1. InGaZnO4 (amorphous), Zn atom (bonded to 4 O; 3.41 Å from the defect) at interstitial H (charge -1; as a hydroxyl; nearest metals Ga at 2.2 Å, Zn at 2.3 Å, Ga at 2.7 Å, Ga at 2.7 Å and In at 3.0 Å): DFT (r2SCAN) (remark: not checked against measurements; a learned potential made the glass; metals trap two of the electrons, and in HSE06 such forms are almost never as stable as charge +1; without the cell's charged background, about 0.2 eV higher per unit of positive charge; with the core hole its sign may differ) initial-state Zn 1s core-level binding energy shift relative to the Zn average in the defect-free film 0.16 eV, initial-state Zn 1s core-level binding energy shift relative to the same atom in the defect-free structure 0.01 eV